First-principles data

LAK on r2SCAN geometries run on amorphous phase of In-Ga-Zn-O with 1:4:1 cation stoichiometry, O atom (bonded to 1 In, 2 Ga and 1 Zn; 3.85 Å from the defect) at an O vacancy holding one H (charge +1; as H on metal; the missing O was bonded to 1 In, 1 Ga and 1 Zn; nearest metals Ga at 2.1 Å, Zn at 2.1 Å, In at 2.7 Å, Ga at 2.7 Å and Zn at 3.1 Å) (remark: such values missed their lab check; a learned potential made the glass) finished: oxygen-17 quadrupolar coupling C_Q = 2.67 MHz
r2SCAN run on amorphous Ga-Zn oxide (Ga:Zn = 5:1), O atom (bonded to 3 Ga; 3.70 Å from the defect) at interstitial H (charge +1; as a hydroxyl; nearest metals Ga at 2.4 Å, Zn at 2.5 Å, Ga at 3.0 Å, Ga at 3.1 Å and Ga at 3.2 Å) (remark: such values missed their lab check; a learned potential made the glass) finished: oxygen-17 quadrupolar coupling C_Q = 6.35 MHz, asymmetry parameter of the nuclear quadrupole interaction = 0.16
r2SCAN run on amorphous phase of In-Ga-Zn-O with 2:1:3 cation stoichiometry, O atom (bonded to 2 In, 1 Ga and 1 Zn; 2.99 Å from the defect) at an O vacancy holding one H (charge +1; as H on metal; the missing O was bonded to 1 Ga and 2 Zn; nearest metals Ga at 1.8 Å, Zn at 1.9 Å, Zn at 2.1 Å, Zn at 2.9 Å and Ga at 3.3 Å) (remark: such values missed their lab check; a learned potential made the glass) finished: oxygen-17 quadrupolar coupling C_Q = 3.54 MHz, asymmetry parameter of the nuclear quadrupole interaction = 0.88
r2SCAN run on amorphous ternary oxide containing indium and zinc in a mole ratio of 1 to 3, O atom (of a hydroxyl; neighbours Zn at 1.94 Å (which has 4 O), In at 2.07 Å (6 O); H at 1.001 Å; 1.0 Å from the defect) at interstitial H (charge +1; as a hydroxyl; nearest metals Zn at 2.4 Å, Zn at 2.5 Å, In at 2.6 Å, In at 2.9 Å and Zn at 2.9 Å) (remark: such values missed their lab check; a learned potential made the glass; includes a lasting rearrangement of the glass) finished: oxygen-17 quadrupolar coupling C_Q = -4.94 MHz, asymmetry parameter of the nuclear quadrupole interaction = 0.81
HSE06 on r2SCAN geometries run on amorphous ternary oxide containing gallium and zinc in a mole ratio of 1 to 5, O atom (bonded to 4 Zn; 4.00 Å from the defect) at an O vacancy holding one H (charge +1; as H on metal; the missing O was bonded to 5 Zn; nearest metals Zn at 1.9 Å, Zn at 2.3 Å, Zn at 2.3 Å, Zn at 2.4 Å and Zn at 2.7 Å) (remark: such values missed their lab check; a learned potential made the glass) finished: oxygen-17 quadrupolar coupling C_Q = 1.94 MHz
r2SCAN run on amorphous ternary oxide containing indium and gallium in a mole ratio of 1 to 2, O atom (bonded to 4 Ga; 2.56 Å from the defect) at interstitial H (charge +1; as a hydroxyl; nearest metals Ga at 2.3 Å, Ga at 2.5 Å, Ga at 2.6 Å, In at 2.8 Å and In at 2.9 Å) (remark: such values missed their lab check; a learned potential made the glass) finished: oxygen-17 quadrupolar coupling C_Q = 2.46 MHz, asymmetry parameter of the nuclear quadrupole interaction = 0.59
r2SCAN run on amorphous phase of In-Ga-Zn-O with 3:2:1 cation stoichiometry, O atom (bonded to 3 In; 2.54 Å from the defect) at an O vacancy holding two H (charge 0; as two H on metals; the missing O was bonded to 1 In, 1 Ga and 1 Zn; nearest metals Ga at 1.8 Å, Zn at 1.9 Å, In at 2.2 Å, Ga at 3.2 Å and Ga at 3.5 Å) (remark: such values missed their lab check; a learned potential made the glass) finished: oxygen-17 quadrupolar coupling C_Q = 5.74 MHz, asymmetry parameter of the nuclear quadrupole interaction = 0.08
LAK on r2SCAN geometries run on amorphous ternary oxide containing gallium and zinc in a mole ratio of 2 to 1, O atom (bonded to 3 Ga; 3.60 Å from the defect) at interstitial H (charge +1; as a hydroxyl; nearest metals Ga at 2.4 Å, Zn at 2.5 Å, Zn at 2.6 Å, Ga at 2.7 Å and Ga at 3.0 Å) (remark: such values missed their lab check; a learned potential made the glass; includes a lasting rearrangement of the glass) finished: oxygen-17 quadrupolar coupling C_Q = 3.71 MHz
r2SCAN with semicore states run on amorphous phase of In-Ga-Zn-O with 1:3:6 cation stoichiometry, O atom (bonded to 1 In, 1 Ga and 2 Zn at 1.83 to 2.33 Å), sample 5, generated by quenching, no defect introduced (remark: such values missed their lab check; a learned potential made the glass) finished: oxygen-17 quadrupolar coupling C_Q = 3.27 MHz
LAK on r2SCAN geometries run on amorphous In-Zn oxide (In:Zn = 1:1), O atom (bonded to 3 In and 1 Zn; to 3 In without the defect; 2.74 Å from the defect) at interstitial H (charge -1; as H on metal; nearest metals In at 1.8 Å, In at 2.7 Å, Zn at 2.9 Å, In at 2.9 Å and Zn at 3.5 Å) (remark: such values missed their lab check; a learned potential made the glass; the structure isn't a minimum in HSE06; usually not the lowest form at this charge) finished: oxygen-17 quadrupolar coupling C_Q = 4.28 MHz
HSE06 on r2SCAN geometries run on amorphous ternary oxide containing indium and gallium in a mole ratio of 3 to 1, O atom (bonded to 3 In and 1 Ga; 2.66 Å from the defect) at an O vacancy holding two H (charge 0; as two H on metals; the missing O was bonded to 4 In; nearest metals In at 2.2 Å, In at 2.2 Å, In at 2.2 Å, In at 2.4 Å and In at 3.7 Å) (remark: such values missed their lab check; a learned potential made the glass) finished: oxygen-17 quadrupolar coupling C_Q = 2.70 MHz
LAK on r2SCAN geometries run on amorphous In-Zn oxide (In:Zn = 2:1), O atom (bonded to 4 In; 2.37 Å from the defect) at an O vacancy holding one H (charge +1; as H on metal; the missing O was bonded to 4 In and 1 Zn; nearest metals Zn at 2.1 Å, In at 2.3 Å, In at 2.3 Å, In at 2.5 Å and In at 2.7 Å) (remark: such values missed their lab check; a learned potential made the glass) finished: oxygen-17 quadrupolar coupling C_Q = 3.08 MHz